Calculated properties

GGA-PBEsol predicts that the band of the Si-O stretch of OH bonded to Si (mixed with the bend of OH bonded to Si; motion of the slab's own bonds; the higher in wavenumber of 2 such; one mode per cell) at the reacting site after the step O-H* + SiMe3(OMe) → O-SiMe2(OMe)* + CH4 on amorphous SiO2 with 4.1 OH per nm² (1.5 nm² cell) (remark: such values missed their lab check in r2SCAN+rVV10; one small patch, and a learned potential made the glass; the product may have lower forms) has a harmonic wavenumber of 992 cm-1.